First-principles data

tetragonal Cs2ZrBr5I in I4mm, no. 107, -0.8% (100) biaxial strain | rev-vdW-DF2 | strain energy Es: 0.418 meV atom⁻¹ | avg. in-plane stress (+ = tension): -0.228 GPa
tetragonal CdSiN2 in I-42d, no. 122, -2.4% (001) biaxial strain | PBEsol | strain energy Es: 9.685 meV atom⁻¹ | avg. in-plane stress (+ = tension): -5.582 GPa
ZrTiSe4 in P2/m, +3% biaxial strain in the (100) plane, other dimensions held | vdW-DF2 | strain energy Es: 17.52 meV atom⁻¹ | avg. in-plane stress (+ = tension): 3.260 GPa
cubic MgLaCu2 in Fm-3m, no. 225, +3.6% biaxial strain in (111), no Poisson relaxation | r2SCAN-L (remark: doubtful) | strain energy Es: 14.50 meV atom⁻¹
C40 CrSi2, -3% (0001) biaxial strain | LDA | strain energy Es: 32.53 meV atom⁻¹ | avg. in-plane stress (+ = tension): -16.47 GPa
orthorhombic ordered Mg0.75Hg0.25S in Cmmm, no. 65, applied [100]–[010] shear of +3.6% | PBEsol | strain energy Es: 3.103 meV atom⁻¹ | stress in shear: 1.507 GPa
CsAuCdSe2 in Cmme, +1.5% biaxial strain in the (001) plane, other dimensions held | PBEsol | strain energy Es: 1.654 meV atom⁻¹ | avg. in-plane stress (+ = tension): 0.563 GPa
La2Ag2O5 in C2/m, -3% biaxial strain in the (100) plane | SevenNet-l3i5 (machine-learned potential) | strain energy Es: 16.09 meV atom⁻¹ | avg. in-plane stress (+ = tension): -5.722 GPa